First-principles data

titanium niobium boride (TiNbB2) in Pm
functional: r2SCAN
density: 6.132 g/cm³
mean distance to the nearest neighbour: 2.110 Å
mean distance from Nb to its 7 nearest neighbours: 2.418 Å
mean distance from Ti to its 7 nearest neighbours: 2.411 Å

CrRh4 in I4/m
functional: rMS-RPBEl
density of states within about 0.2 eV of the Fermi level: 0.929 states/eV per atom
spin polarisation near the Fermi level: 26.23 %
largest spin moment on one atom: 2.525 μB

ZnZr3 in Pmmn
functional: SevenNet-l3i5 (machine-learned potential)
lowest optical phonon at the zone centre (negative if imaginary): 28.13 cm⁻¹

Mg4LaAg in P4/mmm
functional: r2SCAN
remark: doubtful
density of states within about 0.2 eV of the Fermi level: 0.504 states/eV per atom

calcium zinc oxide (CaZn5O6) in P31m
functional: rigid-ion Morse (force field)
remark: without LO-TO splitting
highest zone-center phonon frequency: 689 cm⁻¹

intermetallic RhCu in P4mm
functional: HSE06
calculated band gap: 0.0 eV

intermetallic KRb3Mg4Bi4 in I4mm
functional: PBEsol
remark: doubtful
hole mass (harmonic mean over directions): 0.408 m_e

lanthanum indium copper oxide (LaInCu2O4) in P-3m1
functional: r2SCAN
formation energy: -1.9 eV per atom

rubidium sodium magnesium oxide (RbNaMgO2) in C2/c
functional: B3LYP
calculated band gap: 4.5 eV

CdZn7S4Se4 in P3m1
functional: HSE06
calculated band gap: 1.9 eV

barium nickel oxide (BaNiO3) in P63mc, ε_[11-20] = +3%, uniaxial
functional: PET-OMat-S (machine-learned potential)
energy relative to the unstrained cell: 4.807 meV/atom
uniaxial stress, positive in tension: 3.639 GPa

MgAg2SiS4 in I-42m
functional: SevenNet-l3i5 (machine-learned potential)
formation energy: -0.6 eV per atom